{"compound": "polar orthorhombic hafnium oxide", "space_group": "Pca2_1", "system": "Al substituting for Hf, spin magnetic moments of 2 and 1 μB in charge states +1 and 0, respectively", "method": "r2SCAN meta-GGA", "remark": "the same atoms are lower as another defect; one charge would lose its carrier to a band; from an extrapolated curve; such values missed their lab check", "relaxation energy in charge state +1, from the equilibrium geometry of charge state 0 [eV]": 0.73, "Huang–Rhys factor in charge state +1, starting from the geometry of charge state 0": 25}
{"compound": "bixbyite indium oxide", "system": "interstitial F, spin magnetic moments of 1 and 0 μB in charge states 0 and -1, respectively", "method": "HSE06 hybrid DFT", "remark": "such values missed their lab check", "relaxation energy in charge state -1, from the equilibrium geometry of charge state 0 [eV]": 1.71}
{"compound": "alpha-Al2O3", "space_group": "R-3c", "system": "Nb on Al's site, net spin 1 μB at charge +1 and 2 μB at charge 0", "method": "HISS", "remark": "such values missed their lab check", "relaxation energy in charge state +1, from the equilibrium geometry of charge state 0 [eV]": 1.23, "Huang–Rhys factor in charge state +1, starting from the geometry of charge state 0": 15, "ħΩ (charge +1, +1/0 configuration coordinate) [meV]": 75, "relaxation energy in charge state 0, from the equilibrium geometry of charge state +1 [eV]": 1.26, "Huang–Rhys factor in charge state 0, starting from the geometry of charge state +1": 16, "ħΩ (charge 0, +1/0 configuration coordinate) [meV]": 72}
{"compound": "aluminum nitride (AlN)", "system": "Re substituting for Al, spin magnetic moments of 1 and 0 μB in charge states +1 and 0, respectively", "method": "HISS", "remark": "such values missed their lab check", "relaxation energy in charge state +1, from the equilibrium geometry of charge state 0 [eV]": 0.77, "Huang–Rhys factor in charge state +1, starting from the geometry of charge state 0": 17, "ħΩ (charge +1, +1/0 configuration coordinate) [meV]": 38, "relaxation energy in charge state 0, from the equilibrium geometry of charge state +1 [eV]": 0.76, "Huang–Rhys factor in charge state 0, starting from the geometry of charge state +1": 17, "ħΩ (charge 0, +1/0 configuration coordinate) [meV]": 38}
{"compound": "monoclinic zirconia", "space_group": "P2_1/c", "system": "Ir substituting for Zr, spin magnetic moments of 2 and 1 μB in charge states +1 and 0, respectively", "method": "HSE06 hybrid DFT", "remark": "the spin is unsure; such values missed their lab check", "relaxation energy in charge state +1, from the equilibrium geometry of charge state 0 [eV]": 0.83, "Huang–Rhys factor in charge state +1, starting from the geometry of charge state 0": 16, "ħΩ (charge +1, +1/0 configuration coordinate) [meV]": 44, "relaxation energy in charge state 0, from the equilibrium geometry of charge state +1 [eV]": 0.86, "Huang–Rhys factor in charge state 0, starting from the geometry of charge state +1": 17, "ħΩ (charge 0, +1/0 configuration coordinate) [meV]": 42}
{"compound": "4H-SiC", "space_group": "P63mc", "system": "Ga on Si's site next to vanadium (V, which isn't a vacancy) on Si's site, on the hexagonal site of Si and the quasi-cubic site of Si, net spin 0 μB at charge 0 and 1 μB at charge -1", "method": "HSE06 hybrid DFT", "remark": "such values missed their lab check", "relaxation energy in charge state 0, from the equilibrium geometry of charge state -1 [eV]": 0.35, "Huang–Rhys factor in charge state 0, starting from the geometry of charge state -1": 4.2, "ħΩ (charge 0, 0/-1 configuration coordinate) [meV]": 76, "relaxation energy in charge state -1, from the equilibrium geometry of charge state 0 [eV]": 0.36, "Huang–Rhys factor in charge state -1, starting from the geometry of charge state 0": 4.3, "ħΩ (charge -1, 0/-1 configuration coordinate) [meV]": 76}
{"compound": "β-Ga2O3", "space_group": "C2/m", "system": "N on O's site next to a vacancy of Ga, on the Ga site with 4 O neighbours at a mean 1.84 Å and the O site with 3 Ga neighbours at a mean 1.87 Å, net spin 1 μB at charge +1 and 2 μB at charge 0, in a metastable form at charge +1", "method": "r2SCAN meta-GGA", "remark": "it has rearranged away from the named sites; the same atoms are lower as another defect; one charge is never the lowest (negative U); such values missed their lab check", "relaxation energy in charge state +1, from the equilibrium geometry of charge state 0 [eV]": 1.70}
{"compound": "silicon (Si)", "system": "Re at a substitutional site", "method": "DD-RSH-CAM", "remark": "unreliable, as a larger cell changes the relaxation energy greatly", "reorganisation energy λ for electron capture by a centre of charge 0 [eV]": 0.12}
{"compound": "α-quartz silica", "space_group": "P3_221", "system": "B substituting for Si complexed with P substituting for Si, total magnetic moment 1 μB for q = -1 and 0 μB for q = -2, metastable configuration at q = -2", "method": "r2SCAN meta-GGA", "remark": "one charge is never the lowest (negative U); the pair isn't bound at some charges; such values missed their lab check", "relaxation energy in charge state -1, from the equilibrium geometry of charge state -2 [eV]": 2.12, "Huang–Rhys factor in charge state -1, starting from the geometry of charge state -2": 46, "ħΩ (charge -1, -1/-2 configuration coordinate) [meV]": 41, "relaxation energy in charge state -2, from the equilibrium geometry of charge state -1 [eV]": 2.08, "Huang–Rhys factor in charge state -2, starting from the geometry of charge state -1": 64, "ħΩ (charge -2, -1/-2 configuration coordinate) [meV]": 28}
{"compound": "HfZrO4", "space_group": "Pc", "system": "C on O's site, on the O site with 1 Hf + 2 Zr neighbours at a mean 2.11 Å, net spin 0 μB at charge 0 and 1 μB at charge -1, in a metastable form at charge -1", "method": "HISS", "remark": "one charge is never the lowest (negative U); a lower electronic state was found; such values missed their lab check", "relaxation energy in charge state 0, from the equilibrium geometry of charge state -1 [eV]": 1.48}